Computed values

At the HSE06 ΔSCF on r2SCAN geometries level, N_Si-Cᵢ in diamond cubic Si (charge +1, atom: N with 3 Si at 1.70 to 1.80 Å, part of the defect) (remark: such values missed their lab check; one k-point can split like atoms by about 0.3 eV) shows a N 1s core-level shift with respect to N_Si in the -1 charge state of 0.84 eV.
According to RPBE//r2SCAN+rVV10, the removal of one surface atom as NH3(g) on β-Si3N4(0001) with 6.0 NH2 and 6.0 NH per nm², after adsorbing 1.3 HCl per nm² (1.50 nm² cell) (remark: not checked against measurements; an upper bound) has a ΔE_rem (minimum over sites found, any ligands supplied by the surface) of 0.33 eV.